DFT results

Crystal & Symmetry & System & measured & Method & Remark & Result \\
\hline
SiCl4/a-Al2O3, clean amorphous surface & - & adsorbed without dissociation, 0.90/nm² & - & r2SCAN+rVV10 & one small patch, and a learned potential made the glass; at best metastable, as a reacted form is lower in r2SCAN+rVV10 & deformation energy of the surface 0.13 eV; deformation energy of the adsorbate 0.04 eV; interaction energy of the deformed adsorbate and surface -0.82 eV; nonlocal dispersion term of the adsorption energy -0.37 eV; zero-point energy change on adsorption 0.02 eV; highest harmonic wavenumber of the adsorbate 635 cm-1 \\
Au & Fm-3m & free-standing 1.86 nm thick (100) film, 9-layer slab & - & r²SCAN & this method missed its lab check on elements' work functions & work function 5.11 eV \\
amorphous In-Ga-Zn oxide (In:Ga:Zn = 2:1:3) & - & O atom (bonded to 3 In and 1 Zn; 3.61 Å from the defect) at interstitial H (charge +1; as a hydroxyl; nearest metals Zn at 2.5 Å, In at 2.7 Å, In at 2.7 Å, In at 2.7 Å and Zn at 2.9 Å) & - & HSE06 on r2SCAN geometries & such values missed their lab check; a learned potential made the glass; includes a lasting rearrangement of the glass & quadrupole coupling C_Q of ¹⁷O -3.42 MHz \\
wz-AlN:Mg,Si with 8.33% Mg and 8.33% Si as percentages of all cation sites & - & (0001) film, biaxial strain ε = 0%, one Al40Mg4Si4N48 quasirandom cell, no domain walls & - & r²SCAN & not checked against measurements & elastic constant C11 390 GPa; elastic constant C12 133 GPa; elastic constant C13 104 GPa; elastic constant C33 362 GPa; elastic constant C44 118 GPa \\
Ta in place of one Ir atom 0.8 Å below the Si-terminated IrSi(011) surface & - & axes b < a < c & - & rev-vdW-DF2 & this method missed its lab check on pure metals & substitution energy (Ta taken from solid Ta, Ir returned to solid Ir) 0.94 eV; segregation energy (from the like site 3.5 Å deep, negative if this site is favored) 0.24 eV \\
NbBe2 & Fd-3m & r2SCAN structure & - & r2SCAN+SOC & - & product ρλ of resistivity and mean free path (constant mean free path) 19.2 ×10⁻¹⁶ Ω m² \\
tolbachite (Cl2Cu) & - & - & formation enthalpy = -220.1 kJ/mol (298 K) & optB88-vdW//rev-vdW-DF2 & not checked against measurements; open d shells are described poorly without a U & energy of formation -0.71 eV/atom \\
4-atom Ir cluster on α-cristobalite SiO2(101) with 4.9 F per 100 Å² & - & lowest-energy geometry found, no chemical reaction with the support & - & rev-vdW-DF2 & the same calculation in r2SCAN+rVV10 missed its lab check; rests on an intact structure that is metastable against reacting with the surface & energy per atom relative to the bulk metal 3.80 eV; binding energy per atom against free atoms (positive if bound) 3.91 eV; energy to split into adsorbed clusters of 2 and 2 atoms 4.83 eV \\
Re(0001) with 1.0×10¹⁴ cm⁻² F adsorbed on the terrace & - & etch step *ReF3 + *F → ReF4(g) (the Re is an adatom, and takes F from the terrace), 1.05 nm² supercell & - & r2SCAN+rVV10 & not checked against measurements; a higher saddle may lie on the way; the open-shell product is less sure & overall barrier (largest rise from any state to a later one, desorption included) 4.58 eV \\
zinc-blende BP & F-43m & O on P's site & - & r2SCAN with HSE06 band edges & a lower state may be missing; a charge may not be stable; this method missed its lab check & lowest stable charge -1 e \\
HfNCl* → HfN* + Cl* on the Hf/N-terminated HfN(100) surface & - & - & - & harmonic transition-state theory on optB88-vdW//rev-vdW-DF2 & the same calculation in rev-vdW-DF2 missed its lab check on barriers; the program warned about an electronic state & log10 of the forward rate constant in s⁻¹ (200 °C) 5.7; log10 of the forward rate constant in s⁻¹ (300 °C) 6.9; log10 of the forward rate constant in s⁻¹ (400 °C) 7.7; log10 of the backward rate constant in s⁻¹ (300 °C, per site at unit coverages) 9.7 \\
gas-phase dissociative ionization e⁻ + Si(GeH3)(OMe)3 → Si(GeH3)(OMe)2 + OCH3⁺ (rearranged) + 2 e⁻ & - & - & - & B2GP-PLYP-D3(BJ)//ωB97X-D3(BJ) & not checked against measurements & thermochemical threshold energy at 0 K 12.22 eV \\
amorphous In-Ga-Zn oxide (In:Ga:Zn = 1:1:2) & - & 90 O atoms, defect-free, quenched sample 5 & - & LAK on r2SCAN geometries & such values missed their lab check; a learned potential made the glass & mean size of the quadrupole coupling C_Q of ¹⁷O (over all) 3.42 MHz; mean size of the quadrupole coupling C_Q of ¹⁷O (over the 42 bonded to 3 metals) 4.48 MHz; mean size of the quadrupole coupling C_Q of ¹⁷O (over the 48 bonded to 4 metals) 2.49 MHz \\
Ir(111) with a quarter monolayer of O adsorbed at fcc hollows in a (2×2) pattern & - & surface Ir atom (bonded to 9 Ir, and to Co of the adsorbate; 1.2 Å below the adsorbate-free surface's top heavy atom; one of 2 alike) beside intact adsorbed CoCp(CO)2, coverage = 0.98/nm2 & - & r2SCAN+rVV10 & partly dissociated, with a bond stretched by over 18%; at best metastable, as a reacted form is lower; a bond of the surface opens & shortest bond length Ir-Ir 2.67 Å; longest bond length Ir-Ir 2.75 Å; bond length Ir-Co (to the adsorbate) 2.78 Å \\
wurtzite GaN & P63mc & F on N's site next to interstitial F, charge +1, atom: F with 2 Ga at 1.92 to 1.93 Å and 1 F at 2.13 Å, part of the defect & - & HSE06 ΔSCF on r2SCAN geometries & such values missed their lab check, which had only other elements & core-level F 1s binding-energy shift (relative to F on N's site at charge +2) -1.49 eV \\
SiClCH3 adsorbed on Ni/Si-terminated NiSi(111) & - & - & - & optB88-vdW//rev-vdW-DF2 & the same calculation in rev-vdW-DF2 missed its lab check & formation energy (against CH4(g), SiH4(g), HCl(g) and H2(g)) -1.61 eV \\
bare W(110) & - & reaction Hf(MeCp)2Me(OMe) → Hf(MeCp)2(OMe)* + Me* (Hf(MeCp)2Me(OMe) = methoxo(methyl)bis(methylcyclopentadienyl)hafnium) at a full inhibitor layer of butanal (bound by butanal → C4H7O* + ½ H2; 4.0 per nm²), less one molecule per cell,, 1.48 nm² cell & - & optB88-vdW//r2SCAN+rVV10 & not checked against measurements; the inhibitors move aside, over an unknown barrier & reaction energy (from the separated reactants to the adsorbed products) 1.60 eV \\
MnP-type MoAs & Pnma & r2SCAN structure, axes b < a < c & - & r2SCAN + Boltzmann transport with a constant mean free path & this method missed its lab check & ordinary weak-field Hall coefficient at 295 K (negative if electron-like) (field along a) -4.57 ×10⁻¹⁰ m³/C; ordinary weak-field Hall coefficient at 295 K (negative if electron-like) (field along b) -6.97 ×10⁻¹⁰ m³/C; ordinary weak-field Hall coefficient at 295 K (negative if electron-like) (field along c) 2.52 ×10⁻¹⁰ m³/C; ordinary weak-field Hall coefficient at 295 K (negative if electron-like) (averaged over directions) -3.01 ×10⁻¹⁰ m³/C \\
gaseous ReCp(CO)2(thf) & - & thf: tetrahydrofuran & - & PBE0-D3(BJ) & - & shortest Re-C distance (centre to ligand) 1.883 Å; longest Re-C distance (centre to ligand) 2.320 Å; Re-O distance (centre to ligand) 2.195 Å; intrinsic atomic orbital charge on the central Re 0.60 e; Bader charge on the central Re 1.21 e \\
clean surface of InGaZnO4 in the amorphous phase & - & surface Zn atom (bonded to 3 O, and to N of the adsorbate; 1.4 Å below the adsorbate-free surface's top heavy atom) beside intact adsorbed Ta(NMe2)5, coverage = 0.86/nm2 & - & PBEsol ΔSCF on r2SCAN+rVV10 geometries & its lab check passed, but had no case like this; one small patch, and a learned potential made the glass; partly dissociated, with a bond stretched by over 18%; at best metastable, as a reacted form is lower; a bond of the surface opens & core-level Zn 2p3/2 binding-energy shift (relative to the substrate's own line) -0.26 eV \\
a-Y2O3-coated a-SiO2 & - & O atom (bonded to 4 Y at 2.26 to 2.38 Å; 5.4 Å into the amorphous Y2O3 from the interface) in a stack & - & PBEsol ΔSCF on HSE06 geometries & atoms' shifts narrowly missed their lab check; one small model of the interface & core-level O 1s binding-energy shift (relative to the mean line inside the amorphous Y2O3) 0.06 eV; initial-state part of the O 1s shift (relative to the mean line inside the amorphous Y2O3) 0.06 eV; final-state (screening) part of the O 1s shift (relative to the mean line inside the amorphous Y2O3) 0.00 eV \\
Li2AuBi & F-43m & r2SCAN structure & - & LAK + Boltzmann transport with a constant relaxation time & the same calculation in r2SCAN missed its lab check on Hall coefficients for a constant mean free path; the lattice has imaginary phonons at 295 K in one or more functionals & ordinary weak-field Hall coefficient at 295 K (negative if electron-like) -9.78 ×10⁻¹⁰ m³/C \\
interstitial H near the interface of Al2O3 on Al0.25Ga0.75N(0001) & - & 3.8 Å into the amorphous Al2O3 from interface 1, the Ga face, (0001), of Al0.25Ga0.75N against Al2O3, bonded to 1 O at charge +1, bonded to 2 Al at charge -1 & - & TASK & one site in one model; shallow levels aren't counted; its depth differs with its charge & stable charge with the Fermi level at the VBM of Al0.25Ga0.75N 1 e; stable charge with the Fermi level at the CBM of Al0.25Ga0.75N -1 e \\
amorphous In-Ga-Zn oxide (In:Ga:Zn = 1:1:4) & - & O atom (bonded to 1 In and 3 Zn at 1.96 to 2.24 Å), defect-free, quenched sample 3 & - & LAK on r2SCAN geometries & such values missed their lab check; a learned potential made the glass & quadrupole coupling C_Q of ¹⁷O -2.02 MHz \\